r2SCAN+D4 predicts that BiS2 in C2/m has a ρ_calc of 6.24 g/cm^3 and a ΔE vs. competing phases of 13 meV/atom.
r²SCAN gives Ce2In3Ge3 in Pmmm a K0 of 65 GPa.
r²SCAN gives Ba3Nb16O23 in Cmmm a mean interband contribution to Im ε between 800 and 2500 nm of 14.8, a volume-normalized absorption cross-section of a small spherical particle in water, averaged over λ = 700–1350 nm of 6.5 μm² per μm³ and a volume-normalized absorption cross-section of a small spherical particle in water, averaged over λ = 400–700 nm of 18.1 μm² per μm³.
HSE06, on the structure from r2SCAN+U, of the electrons alone, at long wavelengths predicts that La₃SmCr₄O₁₂ in Pm, No. 6 has a birefringence δ of 0.022 and a refraction index of 2.205.
Boltzmann equation in r2SCAN, with Ga's mass set to 204 predicts that Pr₃GaSe₂ in Immm, No. 71 (temperature: 300, mass of: Ga, mass: 204.0) (remark: without scattering by electrons; metallic, and in good metals electrons carry most of the heat; the lattice part leaves out scattering by electrons, so may be too high) has a phonon thermal conductivity along the b axis at T = 300 K from r²SCAN Boltzmann transport calculations with the mass of one atomic species modified of 14.21 W/mK and a c-axis lattice thermal conductivity at 300 K from the Boltzmann transport equation in r2SCAN with the atomic mass of one element altered of 7.71 W/mK.
a thermal average over PBEsol's bands (fitted to HSE06's, with spin-orbit coupling) predicts that rock-salt BaPo has a m*h,cond (HSE06 bands) of 0.394 m_e.
r²SCAN predicts that Zr₅NbC₆ in C2/m, No. 12 has a K0 of 244 GPa.
r²SCAN predicts that Lu₃NiGa₅ in P6̄2m, No. 189 has a ρ_calc of 9.54 g/cm^3, a ΔE vs. competing phases of -26 meV/atom, a cohesive energy of 4.23 eV atom⁻¹ and a Fermi-level density of states of 0.24 per eV per atom.
r²SCAN predicts that the (111) surface plane of YbBr₂ in Pbcn, No. 60 has a surface energy γ of 0.5 J/m².
r²SCAN predicts that Fe13Ga3 in Amm2 has a magnetization M of 2.1 μ_B/atom.
r2SCAN+rVV10 predicts that BiInS₃ in P2₁/m, No. 11 has a κL along the highest-κ direction at 300 K (r2SCAN, BTE) of 2.37 W/mK.
r2SCAN+rVV10 predicts that Tl₃AlCl₆ in Cmc2₁, No. 36 has a magnetization M of 0.0 μ_B/atom.
r2SCAN+rVV10 predicts that NbTe4 in P4/mcc has a formation energy of -0.4 eV atom⁻¹.
r²SCAN gives Na₂Sn₃ in Fdd2, No. 43 a mean atomic volume of 29 Å³ per atom.
r²SCAN predicts that the (001) surface of Cu2FeGeSe4 in I-42m has a surface energy γ of 0.4 J/m².
r²SCAN gives the (021) surface plane of CeU₃O₈ in Cmmm, No. 65 a surface energy γ of 0.8 J/m².
HSE gives GaGeO₃ in P3̄1m, No. 162 (carriers: holes) a smallest eigenvalue of the HSE06 hole effective mass tensor of 0.43 m_e, a maximum effective mass of holes over all directions with the HSE06 hybrid functional of 1.76 m_e, an assured DOS mass md* for holes from HSE06 of 1.73 m_e, a HSE06 hole complexity factor of 2.9, an assured Nv*K* for holes (HSE06) of 2.8 and a minimum same-k energy spacing between the topmost valence band and the next near the valence band maximum in HSE06 of 1.02 eV.
r²SCAN predicts that ordered Cd₀.₂Zn₀.₈O in I4̄m2, No. 119 has a formation energy of -1.5 eV atom⁻¹.
r²SCAN predicts that CeFe₄Al₈ in I4/mmm, No. 139 has a formation energy of -0.4 eV atom⁻¹.
r²SCAN gives the (023) surface plane of karrooite (MgTi₂O₅) a surface energy γ of 0.9 J/m².
r²SCAN predicts that NdNiRu in Imma, No. 74 has a shear modulus of elasticity of 41 GPa and a Young's modulus of elasticity of 111 GPa.
r2SCAN+U predicts that CaB2O4 in P21/c has a magnetization M of 0.0 μ_B/atom.
r²SCAN gives MgPtF₆ in R3̄, No. 148 a magnetization M of 0.0 μ_B/atom.
r2SCAN+rVV10 predicts that the (101̄7) surface plane of β-MoB₂ has a surface energy γ of 3.2 J/m².